{"formula": "non-crystalline SiO2 with an areal fluorine density of 4.1 atoms nm⁻²", "case": "reaction RuO4 → RuO4* (with its Ru=O added across a bond of the surface's Si, which opens), 1.45 nm² supercell", "xc": "r²SCAN+rVV10", "remark": "an unconfirmed saddle; one patch of a glass that a learned potential made; the slab has a lower form", "Bader charge of the reacting Si atom at the transition state [e]": 3.35, "Bader charge of the reacting Ru atom at the transition state [e]": 2.46}